First-principles data

- added Mo atom in a-Ge2As3Se5, net charge +3, mean of per-cell minimum-energy sites: r2SCAN (remark: this method missed its lab check; a learned potential made the glass; the guest binds to a flaw of the glass in some cells) nearest-neighbor distance of Mo 2.47 angstrom
- Pt (platinum) (Fm-3m, No. 225), Mo solute substituting for Pt at the 60° dislocation with Burgers vector 1/2⟨110⟩, Burgers vector b = 1/2⟨110⟩, ξ = ⟨110⟩, glide on (111), linear defect density of 1 per 8.3 Å: PBEsol nearest-neighbor distance of Mo in the bulk 2.73 angstrom, q_Löwdin(Mo), bulk 0.22 e
- additional Mo atom in BPSG containing three B and two P atoms for every 14 Si atoms, net charge +2, mean of per-cell minimum-energy sites: r2SCAN (remark: this method missed its lab check; the glass is a bond-switching model) nearest-neighbor distance of Mo 2.09 angstrom